First-principles data

Cu2Fe2TeS3 [C2]
functional: r2SCAN meta-GGA
formation energy: -0.41 eV per atom

Lu2MnO4 [No. 227]
functional: r2SCAN meta-GGA
formation energy: -3.21 eV per atom

Tl2Se [P-3m1]
functional: vdW-DF-cx
formation energy: -0.31 eV per atom
experiment: Tl2Se (phase not stated): formation enthalpy -94.1 kJ/mol (298.15 K)

LiGaVO4 [No. 5]
functional: r2SCAN meta-GGA
formation energy: -2.34 eV per atom

MnVO4 [No. 109]
functional: HSE06 hybrid DFT
formation energy: -2.12 eV per atom

Cr3Ge [No. 223]
functional: r2SCAN meta-GGA
formation energy: 0.03 eV per atom

Mo2NiC2 [No. 139]
functional: r2SCAN meta-GGA
formation energy: 0.04 eV per atom

K2NiPdF6 [No. 123]
functional: r2SCAN+U
formation energy: -2.39 eV per atom

SrMnP2 [No. 67]
functional: r2SCAN meta-GGA
formation energy: -0.89 eV per atom

KRu2P2 [No. 139]
functional: r2SCAN+rVV10
formation energy: -0.71 eV per atom

ZrFe6Co4Zn [P-4m2]
functional: DFT (PBE)
formation energy: -0.07 eV per atom

NbCoB [No. 62], spin-restricted
functional: r2SCAN meta-GGA
formation energy: -0.52 eV per atom